First-principles data

gas-phase reaction ZnHEt → ZnEt + H by PBE0-D3(BJ) → d(Zn-H) to the leaving ligand in the reactant 1.529 Å, summed Wiberg-Mayer bond order to the departing ligand 0.54, relaxed force constant of the bond that breaks 216 N/m, Bader charge of the leaving ligand in the reactant -0.37 e, electronic dissociation energy to frozen fragments 329 kJ/mol